We ran r2SCAN+rVV10 on Ta2PtSe4S2 (space group C2/m) and found that its Bader partial charge averaged over Pt sites is 0.06 e, its Bader partial charge averaged over Ta sites is 1.91 e, its Bader partial charge averaged over Se sites is -0.61 e and its Bader partial charge averaged over S sites is -0.72 e.
We ran r2SCAN+rVV10 on K3TlCe2Se6 (space group C2/m) and found that its Ce 4f orbital occupancy per atom is 1.0, its cerium 4f band centre (filled states only, valence band top at zero) is -1.06 eV, its Se 4p orbital occupancy per atom is 4.7 and its selenium 4p band centre (filled states only, valence band top at zero) is -1.71 eV.
When YMg2Pt intermetallic (space group Cmcm) is calculated with r²SCAN, the absorptive part of the interband relative permittivity at 0.5 eV is 79, the absorptive part of the interband relative permittivity at 0.75 eV is 51, the absorptive part of the interband relative permittivity at 1 eV is 33, the absorptive part of the interband relative permittivity at 1.25 eV is 23, the absorptive part of the interband relative permittivity at 1.5 eV is 21 and the absorptive part of the interband relative permittivity at 2 eV is 17.
We ran HSE06 on (NH4)2VO(P2O7) (space group P4bm) and found that its magnitude of the largest V magnetic moment within atomic spheres is 0.71 μB and its magnitude of the largest O magnetic moment within atomic spheres is 0.11 μB.
When the barium iron selenide Ba2FeSe3 (space group Pnma) is calculated with r2SCAN+rVV10, the Ba 5p orbital occupancy per atom is 6.0, the barium 5p band centre (filled states only, valence band top at zero) is -13.29 eV, the Fe 3d orbital occupancy per atom is 6.4, the iron 3d band centre (filled states only, valence band top at zero) is -3.23 eV, the Se 4p orbital occupancy per atom is 5.3 and the selenium 4p band centre (filled states only, valence band top at zero) is -2.72 eV.
We ran r²SCAN on Hf2PtZn intermetallic (space group P4/mmm) and found that its DOS at the Fermi level (SOC included) is 0.66 per eV per atom and its E_coh (SOC) is 5.29 eV atom⁻¹.
When the thallium thorium chloride Tl2ThCl6 (space group P2_1/c) is calculated with r2SCAN+rVV10, the splitting of the top two valence bands is 0.00 eV.
When the lithium lanthanum phosphide Li3LaP2 (space group P-3m1) is calculated with r²SCAN, the La 5d orbital occupancy per atom is 2.0, the La 4f orbital occupancy per atom is 0.2, the lanthanum 4f band centre (filled states only, valence band top at zero) is -1.13 eV, the P 3p orbital occupancy per atom is 4.4 and the phosphorus 3p band centre (filled states only, valence band top at zero) is -1.68 eV.
When NpGa3 (space group Pm-3m) is calculated with r²SCAN, the mass density is 9.57 g/cm3.
When HfMn3Rh4 intermetallic (space group Im-3m) is calculated with r²SCAN, the lightness (L*) is 75, the a* coordinate in CIELAB color space is 2, the CIELAB yellow-blue coordinate b* is 0.00 and the C* (CIELAB color) is 2.
We ran r²SCAN on ZrTa2Mn3 intermetallic (space group P4/mmm) and found that its E_f is 0.0 eV atom⁻¹.
When the rubidium lithium dysprosium bromide Rb2LiDyBr6 (space group Fm-3m) is calculated with r2SCAN+rVV10 (remark: 4f levels left out), the formation energy relative to the convex hull is 11 meV per atom and the mass density is 4.27 g/cm3.
We ran r2SCAN+rVV10 on La6AsSe2S3 (space group C2/m) and found that its elastic tensor component C44 is 83.5 GPa, its elastic tensor component C55 is 35.0 GPa, its elastic tensor component C66 is 28.6 GPa, its elastic tensor component C15 is 24.7 GPa, its elastic tensor component C25 is -13.3 GPa and its elastic tensor component C35 is -11.6 GPa.
When C8H14F3PS (space group P-1) is calculated with r2SCAN+rVV10, the density-of-states mass of conduction electrons is 12 m0, the effective density of states for electrons at room temperature is 1e+21 cm⁻³, the E_CB2 − E_CB1 is 0.00 eV, the hole effective mass is 8.7 m0, the hole DOS mass m_dh is 8.2 m0 and the hole effective density of states (Nv) at room temperature is 5.9e+20 cm⁻³.
When the cesium sodium zirconium chloride Cs2NaZrCl6 (space group Fm-3m) is calculated with r2SCAN+rVV10, the formation energy relative to the convex hull is 16 meV per atom, the E_coh is 3.93 eV atom⁻¹ and the mass density is 3.40 g/cm3.
We ran r²SCAN on the calcium nickel tin germanide Ca2Ni4SnGe3 (space group P-4m2) and found that its volume is 17 Å3/atom.